{"formula": "Sn3Ge4C", "sg": "P3m1", "case": "+2% uniaxial strain along [0001], other dimensions held", "xc": "HSE03", "total energy per atom referenced to zero strain [meV per atom]": 4.505, "uniaxial normal stress (compression negative) [GPa]": 2.934}
{"formula": "ScSeF", "sg": "C2/m", "case": "+1.5% biaxial strain in the (001) plane", "xc": "MACE-MPA-0+D3(BJ) (machine-learned potential)", "total energy per atom referenced to zero strain [meV per atom]": 3.246, "average in-plane stress (σxx + σyy)/2 (tensile > 0) [GPa]": 1.918}
{"formula": "alpha-quartz GeO2", "sg": "P3121", "case": "-3% biaxial strain in the (0001) plane", "xc": "GGA-PBEsol", "total energy per atom referenced to zero strain [meV per atom]": 5.400, "average in-plane stress (σxx + σyy)/2 (tensile > 0) [GPa]": -2.201}
{"formula": "tetragonal Si3GeSn2", "sg": "I-4m2", "case": "ε_biax = +1% in the (001) plane", "xc": "LDA", "total energy per atom referenced to zero strain [meV per atom]": 1.802, "average in-plane stress (σxx + σyy)/2 (tensile > 0) [GPa]": 1.146}
{"formula": "monoclinic SnCdAg2STe3", "sg": "Cm", "case": "uniaxial strain ε = -2% along [010]", "xc": "GGA-PBEsol", "total energy per atom referenced to zero strain [meV per atom]": 1.604, "uniaxial normal stress (compression negative) [GPa]": -0.843}
{"formula": "rhombohedral AlIn3ScN5", "sg": "R3m", "case": "uniaxial strain ε = +2% along [1-100]", "xc": "r²SCAN", "total energy per atom referenced to zero strain [meV per atom]": 2.895, "uniaxial normal stress (compression negative) [GPa]": 3.278}
{"formula": "trigonal Zn7CaO8", "sg": "P3m1", "case": "ε_biax = +1.5% in the (10-10) plane", "xc": "rigid-ion Morse (force field)", "total energy per atom referenced to zero strain [meV per atom]": 2.015, "average in-plane stress (σxx + σyy)/2 (tensile > 0) [GPa]": 1.765}
{"formula": "Pb5S3Se2", "sg": "R-3m", "case": "-3% uniaxial strain along [0001]", "xc": "r²SCAN", "total energy per atom referenced to zero strain [meV per atom]": 3.939, "uniaxial normal stress (compression negative) [GPa]": -1.477}
{"formula": "zinc-blende AlP", "sg": "F-43m", "case": "-2.4% biaxial strain in the (111) plane, other dimensions held", "xc": "SevenNet-l3i5 (machine-learned potential)", "total energy per atom referenced to zero strain [meV per atom]": 16.71, "average in-plane stress (σxx + σyy)/2 (tensile > 0) [GPa]": -5.643}
{"formula": "monoclinic Pb2SrCs2Se4", "sg": "C2/m", "case": "ε_biax = -0.5% in the (001) plane", "xc": "LDA", "total energy per atom referenced to zero strain [meV per atom]": 0.257, "average in-plane stress (σxx + σyy)/2 (tensile > 0) [GPa]": -0.256}
{"formula": "trigonal Al2In4PSb5", "sg": "P3m1", "case": "+3% biaxial strain parallel to (0001), zero out-of-plane strain", "xc": "PET-OMat-S (machine-learned potential)", "total energy per atom referenced to zero strain [meV per atom]": 17.33, "average in-plane stress (σxx + σyy)/2 (tensile > 0) [GPa]": 2.648}
{"formula": "AlB6N4P3", "sg": "R3m", "case": "+1.5% biaxial strain in the (0001) plane", "xc": "MACE-MPA-0 (machine-learned potential)", "total energy per atom referenced to zero strain [meV per atom]": 5.682, "average in-plane stress (σxx + σyy)/2 (tensile > 0) [GPa]": 6.660}